Computed values

r²SCAN predicts that Cl substituting for Ni at the metastable form of the coincidence interface of Si-terminated NiSi2(111) with N-terminated TiN(111) (preferred site, area per solute 0.88 nm², surface cell ratio 7:12, relative rotation 10.9°, residual TiN strain -2.8% / -2.8%) (remark: an idealized interface, with no sites tried inside the TiN; the clean interface may be only metastable) has a solute-to-nearest-Si distance for the Cl solute of 2.13 Å, a solute-to-nearest-Ni distance for the Cl solute of 2.41 Å, a solute-to-nearest-N distance for the Cl solute of 2.85 Å, a Cl solute charge from Bader analysis of -0.76 e and a Cl solute Voronoi volume of 18.5 Å^3. r²SCAN predicts that Cl substituting for Mo at the (211) twin boundary in C11b MoSi2 (most favorable segregation site, 1 solute per 0.85 nm²) has a solute-to-nearest-Si distance for the Cl solute of 2.29 Å, a solute-to-nearest-Mo distance for the Cl solute of 2.50 Å and a Cl solute Voronoi volume of 17.6 Å^3. r²SCAN+rVV10 predicts that Cl substituting for Co at the coincidence interface of Si-terminated CoSi2(111) with two sheets of graphene (most stable site, one solute atom per 1.10 nm², matched at 3:7 surface cells, rotated by 10.9°, graphene strained by 0.1% and 0.1%) (remark: an idealized interface, with no sites tried inside the graphene) has a solute-to-nearest-Si distance for the Cl solute of 2.29 Å, a solute-to-nearest-C distance for the Cl solute of 2.87 Å, a Cl solute charge from Bader analysis of -0.74 e, a Hirshfeld magnetic moment on the Cl solute atom of 0.00 μB and a Cl solute Voronoi volume of 20.4 Å^3. r²SCAN predicts that Cl substituting for W at the (211) twin boundary in C11b WSi2 (most stable site, one solute atom per 0.85 nm²) has a solute-to-nearest-Si distance for the Cl solute of 2.28 Å, a solute-to-nearest-W distance for the Cl solute of 2.51 Å and a Cl solute Voronoi volume of 17.4 Å^3. r²SCAN gives Cl substituting for Al at the coincidence interface of RuAl(110) with Si-terminated 3C-SiC(111) (most stable site, one solute atom per 1.64 nm², matched at 13:20 surface cells, rotated by 16.1°, SiC strained by 0.8% and -1.3%) (remark: an idealized interface, with no sites tried inside the SiC; the host has moments that may be an artifact) a solute-to-nearest-Si distance for the Cl solute of 2.13 Å, a solute-to-nearest-Ru distance for the Cl solute of 2.44 Å, a Cl solute charge from Bader analysis of -0.77 e, a Hirshfeld magnetic moment on the Cl solute atom of 0.00 μB and a Cl solute Voronoi volume of 15.1 Å^3. r²SCAN gives Cl substituting for Ni at the Σ5 (210)[001] symmetric tilt grain boundary in fluorite NiSi2 (most stable site, one solute atom per 1.30 nm²) a solute-to-nearest-Si distance for the Cl solute of 2.07 Å, a Cl solute charge from Bader analysis of -0.86 e and a Cl solute Voronoi volume of 19.5 Å^3.